CaF6Sn in Fm-3m, cubic, under an applied pressure of 4 GPa; LDA; ε_∞ (isotropic average): 1.947; orientationally averaged refractive index in the long-wavelength limit: 1.395; optical anisotropy Δn (n_e − n_o): 0.000
Ca2MgTe3 in P-3m1, trigonal; r2SCAN; ΔH_f: -1.59 eV/atom
GeSi7C8 in F-43m; PBEsol; low-frequency dielectric constant: 10.5
Al2AsIn2Sb3 in Pmm2, orthorhombic; r2SCAN+D3(BJ)-ATM; calculated direct band gap: 0.795 eV